Compound  Space group  System  Theory  Remark  Effective activation energy for Al-vacancy-mediated diffusion in the basal plane at 300 °C (formation + migration) [eV]  Q$_{eff}$ ⊥ c (300 °C, Al antisite-vacancy pair, formation + migration) [eV]  Q$_{eff}$ ⊥ c (300 °C, Ta antisite-vacancy pair, formation + migration) [eV]  Q$_{eff}$ (E$_{f}$ + E$_{m}$) for diffusion via Al interstitials, ⊥ c, 300 °C [eV]  Q$_{eff}$ (E$_{f}$ + E$_{m}$) for diffusion via Ta interstitials, ⊥ c, 300 °C [eV]
tetragonal intermetallic Al$_{3}$Ta  I4/mmm, no. 139  D0_22 structure, 0.2 at.% excess Al  RPBE + dilute-defect thermodynamics  the same calculation in r2SCAN missed its lab check on diffusion in compounds  2.76  4.76  5.54  4.57  8.23